DFT results

MgZr3C (Cmcm) by r2SCAN -> unscreened free-carrier plasma energy ħω_p 2.87 eV, lowest of the three principal unscreened plasma energies 1.91 eV, lowest plasmon excitation energy 16.24 eV, −Re(ε)/Im(ε) at a wavelength of 633 nm 0.16, solar absorptance α_s (opaque) 48 %, luminous transmittance of a 10 nm thick film 37 %
Mg₂CuGa₃ intermetallic (Pmm2) by r2SCAN -> unscreened free-carrier plasma energy ħω_p 7.56 eV, lowest of the three principal unscreened plasma energies 5.81 eV, lowest plasmon excitation energy 13.40 eV, solar absorptance α_s (opaque) 26 %, luminous transmittance of a 10 nm thick film 10 %, width of the hyperbolic region 0.23 eV
Mg2Ge (P4/nmm) by r2SCAN -> unscreened free-carrier plasma energy ħω_p 4.03 eV, lowest of the three principal unscreened plasma energies 2.89 eV, lowest plasmon excitation energy 1.00 eV, width of the transparent window on the high-energy side of the plasmon 0.00 eV, solar absorptance α_s (opaque) 50 %, luminous transmittance of a 10 nm thick film 11 %
MnNi₃Zn₄ intermetallic (Immm) by r2SCAN -> unscreened free-carrier plasma energy ħω_p 4.78 eV, lowest of the three principal unscreened plasma energies 3.62 eV, lowest plasmon excitation energy 13.37 eV, −Re(ε)/Im(ε) at a wavelength of 633 nm 0.52, solar absorptance α_s (opaque) 36 %, luminous transmittance of a 10 nm thick film 27 %
BaNiCuAl5 (Imm2) by r2SCAN -> unscreened free-carrier plasma energy ħω_p 4.83 eV, lowest of the three principal unscreened plasma energies 4.29 eV, lowest plasmon excitation energy 12.61 eV, solar absorptance α_s (opaque) 41 %, luminous transmittance of a 10 nm thick film 19 %, width of the hyperbolic region 0.00 eV
yttrium zirconium arsenide (Y₂ZrAs₃) (I4/mmm) by r2SCAN -> unscreened free-carrier plasma energy ħω_p 4.13 eV, lowest plasmon excitation energy 17.01 eV, solar absorptance α_s (opaque) 59 %, luminous transmittance of a 10 nm thick film 40 %, width of the hyperbolic region 0.00 eV, mean imaginary part of the interband dielectric function from 800 to 2500 nm 6.0
yttrium phosphide (Y₆P₅) (C2/m) by r2SCAN -> unscreened free-carrier plasma energy ħω_p 2.55 eV, lowest of the three principal unscreened plasma energies 2.46 eV, lowest plasmon excitation energy 16.02 eV, solar absorptance α_s (opaque) 65 %, luminous transmittance of a 10 nm thick film 40 %, width of the hyperbolic region 0.00 eV
Nb₂Pd₈Pt intermetallic (C2/m) by r2SCAN -> unscreened free-carrier plasma energy ħω_p 2.77 eV, lowest of the three principal unscreened plasma energies 2.55 eV, lowest plasmon excitation energy 9.12 eV, solar absorptance α_s (opaque) 37 %, luminous transmittance of a 10 nm thick film 12 %, width of the hyperbolic region 0.00 eV
PtCu4Zn3 (Pmma) by r2SCAN -> unscreened free-carrier plasma energy ħω_p 6.57 eV, lowest of the three principal unscreened plasma energies 6.14 eV, lowest plasmon excitation energy 12.02 eV, −Re(ε)/Im(ε) at a wavelength of 633 nm 1.6, solar absorptance α_s (opaque) 23 %, luminous transmittance of a 10 nm thick film 35 %
barium nickel silicide (BaNi₃Si₂) (C2/m) by r2SCAN -> unscreened free-carrier plasma energy ħω_p 3.07 eV, lowest of the three principal unscreened plasma energies 1.96 eV, lowest plasmon excitation energy 12.51 eV, −Re(ε)/Im(ε) at a wavelength of 633 nm 0.40, solar absorptance α_s (opaque) 42 %, luminous transmittance of a 10 nm thick film 39 %
Au2Sb (C2/m) by r2SCAN -> unscreened free-carrier plasma energy ħω_p 5.59 eV, lowest of the three principal unscreened plasma energies 4.71 eV, lowest plasmon excitation energy 10.49 eV, −Re(ε)/Im(ε) at a wavelength of 633 nm 0.61, solar absorptance α_s (opaque) 29 %, luminous transmittance of a 10 nm thick film 20 %
PdAsSe₄ (P2/m) by r²SCAN+rVV10 -> unscreened free-carrier plasma energy ħω_p 2.68 eV, lowest of the three principal unscreened plasma energies 2.49 eV, lowest plasmon excitation energy 19.87 eV, solar absorptance α_s (opaque) 54 %, luminous transmittance of a 10 nm thick film 24 %, width of the hyperbolic region 0.00 eV